Ba2SrSO6 (Fm-3m); LDA; speed of sound (shear waves, polycrystal) 3.418 km s⁻¹; Debye temperature from elastic constants 480.3 K
WTa₂Ge₆ (C222, no. 21); SevenNet-l3i5 (machine-learned potential) (remark: without LO-TO splitting); maximum zone-center phonon frequency (no LO-TO splitting) 248 cm^-1